Formula & Space group & Theory & Remark & net magnetization [Bohr magnetons per atom] \\
\hline
KBa3Nd2Zn12 & Imm2 & DFT-r2SCAN & 4f moments left out & 0.00 \\
rhombohedral Na$_3$AuS$_2$ & R-3c & HSEsol & - & 0.00 \\